Simulation summary

alpha-quartz GeO₂, defect pair of a hydrogen interstitial and aluminum replacing germanium, charge +1, spin 1/2, about C1 symmetry, nucleus: Ge with 4 O at 1.72 to 1.83 Å, 1.83 Å from the atom with the most spin | HSE06 (remark: HSE06, which gave the structure, may spread the hole too far) | nuclear quadrupole coupling constant CQ of ⁷³Ge -51.1 MHz | η 0.25 | atomic spin population (Voronoi partitioning) -0.009 electrons | integrated s spin density inside the atomic PAW sphere -0.004 electrons | p-orbital spin population in the atom's PAW sphere -0.012 electrons | integrated d spin density inside the atomic PAW sphere 0.002 electrons